formula; case; theory; remark; C_Q (e²qQ/h) of ¹¹⁵In [MHz]; EFG tensor asymmetry
a-InGaZnO4 cooled at a rate of 270 × 10¹² K/s; "In atom (neighbours O at 2.10, 2.15, 2.21, 2.26 and 2.29 Å; H at 1.85 Å; nearest metal In at 3.07 Å; 1.85 Å from the defect) at interstitial H (charge -1; as H on metal; nearest metals In at 1.8 Å, In at 1.9 Å, In at 2.6 Å, Zn at 3.2 Å and In at 3.6 Å)"; LAK on r²SCAN geometries; "such values missed their lab check, which had only other elements; a learned potential made the glass; usually not the lowest form at this charge"; 160; 0.73